First-principles data

crystal  space group  functional  shear modulus [GPa]  Young's modulus [GPa]  Poisson ratio  density [g/cm³]  hydrostatic bulk modulus [GPa]  universal anisotropy index
ScRhPtCu  #47  r²SCAN  77.5  203  0.31  11.5  181  0.48